Simulation summary

According to r2SCAN on r2SCAN+rVV10 geometries, Ca substituting for Li at a (11-20)-oriented 180° domain wall in R3c LiNbO3 (Y wall, defect charge +1, fractional position (0.25, 0.25, 0.25) in the non-polar parent's rhombohedral cell, areal density one defect per 82 Å²) (remark: not checked against measurements) has a domain-wall motion barrier without the defect, for the same wall area of 0.214 eV.
According to B2GP-PLYP-D3(BJ)//ωB97X-D3(BJ), the gas-phase dissociative ionization e⁻ + TiCp(NH2)3 → Ti(NH2)3 + Cp⁺ + 2 e⁻ (remark: not checked against measurements) has a thermochemical reaction threshold ΔE(0 K) of 11.76 eV.
According to DFT-PBEsol, SrTiO3 in its perovskite form ((001) film at +3% biaxial strain, space group Ima2, pseudocubic axes a ≤ b, single domain at 0 K and fixed strain) (remark: the same calculation in r2SCAN+rVV10 missed its lab check; the cell is polar, so this may be a frozen ferroelectric's response; omits the quantum motion that keeps real SrTiO3 non-polar) has a lowest eigenvalue of ε(0) of 30.2, an intermediate principal value of the static permittivity tensor of 63.1 and a highest principal value of the static permittivity tensor of 69.5.
According to r2SCAN+rVV10 on rescaled rev-vdW-DF2 geometries, Br-substituted W(110) (one host atom replaced in the top layer) (optimized geometry has Br off its nominal site) (remark: the same calculation in rev-vdW-DF2 missed its lab check on pure metals) has a formation energy of substitutional Br on the W site relative to HBr(g) − 1/2 H2(g) and W(s) of -0.90 eV and a segregation energy relative to the equivalent site 4.4 Å below the surface (negative if this site is favored) of -6.37 eV.